We ran r2SCAN, against HSE06's band edges on a Ni-on-Sb substitution (Ni_Sb) in Mo2LaSbO9 in C2/c and found that its depth of the donor charge transition level from the CBM is 3.85 eV, its acceptor level above the VBM is 1.46 eV and its energy separation between the deepest defect level and the nearest band edge is 1.46 eV.

When an interstitial C atom (C_i) in orthorhombic InAgS2 is calculated with r2SCAN, against HSE06's band edges, the depth of the donor charge transition level from the CBM is 0.97 eV and the energy separation between the deepest defect level and the nearest band edge is 0.64 eV.

When a vanadium-on-Ti substitution in SnTi3O8 in Immm is calculated with r2SCAN, against HSE06's band edges, the depth of the donor charge transition level from the CBM is 1.59 eV, the acceptor level above the VBM is 2.48 eV and the energy separation between the deepest defect level and the nearest band edge is 1.59 eV.

We ran r2SCAN+rVV10, against HSE06's band edges on interstitial Ag in As4S5 in P21/m and found that its depth of the donor charge transition level from the CBM is 0.53 eV, its acceptor level above the VBM is 1.99 eV and its energy separation between the deepest defect level and the nearest band edge is 0.53 eV.

When an interstitial Li atom (Li_i) in Bi3O2S3 in I4/mmm is calculated with a hydrogen-like model (on r2SCAN+rVV10's band mass) (remark: a hydrogen-like estimate), the depth of the donor charge transition level from the CBM is 0.00 eV and the energy separation between the deepest defect level and the nearest band edge is 0.00 eV.

When a Sn-on-Bi substitution (Sn_Bi) in NbBiO4 in Pnna is calculated with r2SCAN, against HSE06's band edges, the depth of the donor charge transition level from the CBM is 2.12 eV, the acceptor level above the VBM is 2.23 eV and the energy separation between the deepest defect level and the nearest band edge is 2.12 eV.

We ran r2SCAN, against HSE06's band edges on interstitial Ni in La3Ga5O12 in Ia-3d and found that its depth of the donor charge transition level from the CBM is 1.65 eV and its energy separation between the deepest defect level and the nearest band edge is 2.25 eV.

We ran r2SCAN, against HSE06's band edges on Ca on Bi's site in Aurivillius-phase SrBi2Ta2O9 in Cmc21 and found that its depth of the donor charge transition level from the CBM is 2.93 eV, its acceptor level above the VBM is 0.82 eV and its energy separation between the deepest defect level and the nearest band edge is 0.82 eV.

When Sn on Nb's site in CaNbO4 in P-1 is calculated with r2SCAN, against HSE06's band edges, the depth of the donor charge transition level from the CBM is 4.51 eV.

We ran r2SCAN, against HSE06's band edges on an interstitial H atom (H_i) in VLiCs2O4 in Cmc21 and found that its depth of the donor charge transition level from the CBM is 1.85 eV, its energy separation between the deepest defect level and the nearest band edge is 1.85 eV, its acceptor level above the VBM is 4.35 eV and its ΔE_form(H_i, q = +1, E_F = E_VBM) for a H2 gas reservoir is -1.67 eV.

We ran r2SCAN, against HSE06's band edges on a Fe-on-Si substitution (Fe_Si) in Be2Si2AsP3 in C2 and found that its depth of the donor charge transition level from the CBM is 1.41 eV, its acceptor level above the VBM is 0.66 eV and its energy separation between the deepest defect level and the nearest band edge is 0.66 eV.

When a vanadium-on-P substitution in BeP2 in C2/c is calculated with r2SCAN, against HSE06's band edges, the depth of the donor charge transition level from the CBM is 0.73 eV and the energy separation between the deepest defect level and the nearest band edge is 0.73 eV.